Calculated properties

Within r2SCAN meta-GGA, PdCo2Ru2Si10 in R3m, no. 160 is found to have a volume of 14.0 Å³ per atom.